| crystal | symmetry | case | theory | remark | result |
|---|---|---|---|---|---|
| InP | F-43m, cubic | P primary knock-on atom (PKA), primary knock-on atom with 4 bonds to In, initial kinetic energy 10.9 eV, directed along [0.75 0.4 1], 54° from head-on with a bonded neighbor, aimed 1.4 Å wide of the P atom 3.9 Å ahead, one 144-atom simulation at 0 K | r2SCAN molecular dynamics | may be off, as a trajectory didn't conserve energy well | potential energy over the perfect crystal's (at 435.84 fs) 7.32 eV; potential energy over the perfect crystal's (at 654.97 fs) 7.34 eV; potential energy over the perfect crystal's (at 978.46 fs) 6.59 eV; potential energy over the perfect crystal's (at 1465.35 fs) 4.87 eV |
| Sb2Te3 | - | Te primary knock-on atom (PKA), tetradymite structure, site with 6 Sb neighbours, 140 atoms, T = 0 K, r2SCAN+rVV10 lattice, knock-on along [0.09 0.91 -1 -0.23] at 41° to the closest bond direction, path passing 0.9 Å from the Te atom 4.3 Å ahead, one run, E_PKA = 17.2 eV | PBEsol on r2SCAN geometries | not checked against measurements | potential energy over the perfect crystal's (at the trajectory's highest frame) 11.72 eV |
| WSe2 | - | recoiling Se atom, 2H polytype, bonded to 3 W, 150-atom cell at 0 K, at r2SCAN+rVV10's lattice, kicked about 3° off the line of one of its bonds, away from that neighbour, 98° from pointing at a bonded neighbour, 133° from the c axis, on a line that passes 2.3 Å from the Se atom 3.0 Å ahead, one trajectory after a recoil of 10.9 eV | RPBE on r2SCAN geometries | not checked against measurements | potential energy over the perfect crystal's (at the trajectory's highest frame) 9.17 eV |
| GaN | P63mc, hexagonal | N primary knock-on atom (PKA), wurtzite, PKA bonded to 4 Ga, 192-atom supercell at 0 K, launched away from a bonded neighbor about 3° off that bond axis, 68° from the direction to a bonded neighbor, 107° from the c axis, impact parameter 1.4 Å with the N atom 4.3 Å ahead, single trajectory at a PKA energy of 17.2 eV | RPBE on r2SCAN geometries | not checked against measurements | potential energy over the perfect crystal's (at the trajectory's highest frame) 13.26 eV |
| GaP | F-43m | recoiling P atom, bonded to 4 Ga, 144-atom cell at 0 K, kicked along [0.17 -1 0.01], 48° from pointing at a bonded neighbour, on a line that passes 1.6 Å from the Ga atom 4.2 Å ahead, one trajectory after a recoil of 17.2 eV | r2SCAN molecular dynamics | - | potential energy over the perfect crystal's (at 4.38 fs) 1.27 eV; potential energy over the perfect crystal's (at 5.51 fs) 1.93 eV; potential energy over the perfect crystal's (at 7.85 fs) 3.50 eV; potential energy over the perfect crystal's (at 11.63 fs) 5.70 eV; potential energy over the perfect crystal's (at 17.23 fs) 6.84 eV; potential energy over the perfect crystal's (at 26.35 fs) 7.55 eV |
| MoS2 | - | Mo primary knock-on atom (PKA), 2H, PKA with 6 S neighbours, 150 atoms, T = 0 K, r2SCAN+rVV10 lattice, direction [-1 0.5 0.5 0.29], 24° from the closest bond vector, passing 1.0 Å from the S atom 2.2 Å ahead, one run with E_PKA = 20.6 eV | PBEsol on r2SCAN geometries | not checked against measurements | potential energy over the perfect crystal's (at the trajectory's highest frame) 15.12 eV |
| SiC | P63mc, hexagonal | C primary knock-on atom (PKA), 4H polytype, PKA on one of the inequivalent sites with 4 Si nearest neighbors, 192-atom supercell at 0 K, recoil away from a bonded neighbor about 3° off that bond axis, 68° from the closest bond direction, 112° from the c axis, impact parameter 1.6 Å with the Si atom 3.2 Å ahead, single trajectory at a PKA energy of 22.6 eV | HSE06 on r2SCAN geometries | not checked against measurements | potential energy over the perfect crystal's (at the trajectory's highest frame) 19.30 eV |
| BN | F-43m, cubic | N primary knock-on atom (PKA), primary knock-on atom with 4 bonds to B, initial kinetic energy 32.6 eV, directed along [0.75 0.4 1], 54° from head-on with a bonded neighbor, aimed 0.9 Å wide of the N atom 2.4 Å ahead, one 184-atom simulation at 0 K | PBEsol on r2SCAN geometries | not checked against measurements | potential energy over the perfect crystal's (at the trajectory's highest frame) 25.20 eV |
| Si2N2O | - | Si primary knock-on atom (PKA), sinoite structure, axes c < b < a, bonded to 3 N and 1 O, 200-atom cell at 0 K, recoil about 3° off the reverse of one of its bond directions (away from that neighbour), 68° from pointing at a bonded neighbour, 81° from c, passing 1.6 Å from the N atom 0.7 Å ahead, single trajectory at 42.8 eV | PBEsol on r2SCAN geometries | not checked against measurements | potential energy over the perfect crystal's (at the trajectory's highest frame) 32.68 eV |
| InGaAs2 | - | recoiling Ga atom, CuAu-ordered zinc blende structure, bonded to 4 As, 144-atom cell at 0 K, kicked along [-0.75 1 0.93], 65° from pointing at a bonded neighbour, on a line that passes 2.0 Å from the In atom 3.6 Å ahead, one trajectory after a recoil of 8.29 eV | PBEsol on r2SCAN geometries | not checked against measurements | potential energy over the perfect crystal's (at the trajectory's highest frame) 6.13 eV |
| InGaZnO4 | - | O primary knock-on atom (PKA), layered, Ga/Zn ordering, b < a < c, PKA with 2 Ga and 2 Zn nearest neighbours, 182 atoms at 0 K, fired in the [0.08 1 0.03] direction, 40° from the closest bond, track passing 0.6 Å from the O atom 3.2 Å ahead, one simulation of a 17.2 eV kick | PBEsol on r2SCAN geometries | not checked against measurements; may be off, as a trajectory didn't conserve energy well; may depend on the k-points and the cell's size | potential energy over the perfect crystal's (at the trajectory's highest frame) 11.51 eV |
| GaSb | F-43m | recoiling Ga atom, bonded to 4 Sb, 144-atom cell at 0 K, kicked along [0.34 0.92 -1], 49° from pointing at a bonded neighbour, on a line that passes 1.1 Å from the Ga atom 4.2 Å ahead, one trajectory after a recoil of 6.91 eV | HSE06 on r2SCAN geometries | not checked against measurements | potential energy over the perfect crystal's (at the trajectory's highest frame) 6.74 eV |